Y4C7 in P21/c
functional: r²SCAN
formation energy: -0.45 eV per atom

Mg3Al2Si3O12 in Ia-3d
functional: r²SCAN
formation energy: -3.11 eV per atom
measured: formation enthalpy = -6282.1 kJ/mol, or -3.2555 eV/atom (pyrope, 298 K)